DFT results

pseudowollastonite-type strontium germanate [No. 15] by r2SCAN+rVV10 => conduction-band density of states effective mass 0.45 m₀, valence-band DOS effective mass 5.94 m₀, minimum interband spacing to the next-higher band over near-edge electron states 1.27 eV, minimum directional electron effective mass 0.45 m₀, heaviest principal electron mass 0.46 m₀, magnitude of the exchange splitting of the conduction band edge 0.00 eV